formula & system & functional & remark & activation barrier (from the adsorbed state) [eV] & transition-state energy (relative to the separated reactants) [eV] \\
\hline
a-HfO$_2$ (6.7 OH/nm²) & reaction CoCp(CO)2 → Co(CO)2* + C5H5* (CoCp(CO)2 = dicarbonyl(cyclopentadienyl)cobalt), 1.19 nm² periodic slab model & HSE06-D3(BJ)//r2SCAN+rVV10 & r2SCAN+rVV10 missed its lab check on barriers; a lower path may exist; one patch of a glass that a learned potential made; the saddle may be that of another motion & 2.14 & 1.03 \\